Calculated properties

With DFT-r2SCAN, we obtain for Ag6Sn (R-3m) an absorption cross section per unit volume of a small sphere in water from 400 to 700 nm of 21 μm²/μm³ and an absorption cross section per unit volume of a small sphere in water from 700 to 1350 nm of 3.4 μm²/μm³.
With DFT-r2SCAN, we obtain for cubic Y3Ni4Ga4 (I-43m) an absorption cross section per unit volume of a small sphere in water from 400 to 700 nm of 16 μm²/μm³ and an absorption cross section per unit volume of a small sphere in water from 700 to 1350 nm of 5.2 μm²/μm³.